- TaRuCoAl (space group Pmmm): PBEsol density of states within about 0.2 eV of the Fermi level 0.608 states/eV per atom, mean Fermi velocity 3.297 10⁵ m/s, spin polarisation near the Fermi level 38.66 %, shear modulus (Hill average) 93.44 GPa, Young's modulus (Hill average) 246.8 GPa, largest spin moment on one atom 0.624 μB
- RhCo7 (space group P-6m2): r²SCAN density of states within about 0.2 eV of the Fermi level 0.778 states/eV per atom, spin polarisation near the Fermi level -63.22 %, largest spin moment on one atom 1.931 μB
- AlPt2Cu5 (space group C2/m): vdW-DF3-opt2 density of states within about 0.2 eV of the Fermi level 0.320 states/eV per atom
- LaAgSe (space group P4/nmm): LDA density of states within about 0.2 eV of the Fermi level 0.177 states/eV per atom
- Sc2AlB2N5 (space group R3m), under an applied pressure of 1.5 GPa: optB88-vdW density of states within about 0.2 eV of the Fermi level 0.430 states/eV per atom
- SrCaCu2O4 (space group I4/mmm): LDA density of states within about 0.2 eV of the Fermi level 0.186 states/eV per atom
- Hf3AlN2 (space group Immm): SOGGA density of states within about 0.2 eV of the Fermi level 0.294 states/eV per atom
- Sr3Mg3In2Ga (space group P-62m), on the lattice of Ca3Mg3In2Ga: PBEsol (remark: doubtful) density of states within about 0.2 eV of the Fermi level 0.607 states/eV per atom
- Cd2SeTe (space group P4/nmm), uniaxial [100] strain of +3%, laterally clamped: TM density of states within about 0.2 eV of the Fermi level 0.287 states/eV per atom
- Ti3Ta3C4 (space group P3m1): LDA density of states within about 0.2 eV of the Fermi level 0.644 states/eV per atom
- Sc5Fe4Cu (space group P4/mmm): PBEsol density of states within about 0.2 eV of the Fermi level 1.077 states/eV per atom, spin polarisation near the Fermi level -45.36 %, largest spin moment on one atom 1.084 μB
- Fe6GaTl (space group P4/mmm), biaxial ε∥ = -0.75%, (001) plane: r²SCAN density of states within about 0.2 eV of the Fermi level 0.534 states/eV per atom, spin polarisation near the Fermi level -34.91 %, largest spin moment on one atom 2.711 μB, orbital moment of the most magnetic element 0.060 μB, energy relative to the unstrained cell 0.626 meV/atom, mean in-plane stress, positive in tension -1.102 GPa
- Hf2PdSb3 (space group P-4m2): BLYP density of states within about 0.2 eV of the Fermi level 0.526 states/eV per atom
- Sc2FeRu3C2P2 (space group Cm), biaxial ε∥ = +1.6%, (100) plane: r²SCAN density of states within about 0.2 eV of the Fermi level 0.375 states/eV per atom, energy relative to the unstrained cell 5.571 meV/atom, mean in-plane stress, positive in tension 4.302 GPa
- Ta3Nb2C5 (space group Immm), +2.25% biaxial (010) strain at constant perpendicular cell length: optB88-vdW density of states within about 0.2 eV of the Fermi level 0.362 states/eV per atom
- MnPd2Ni6 (space group C2/m): PBEsol density of states within about 0.2 eV of the Fermi level 1.309 states/eV per atom, spin polarisation near the Fermi level -59.61 %, largest spin moment on one atom 3.272 μB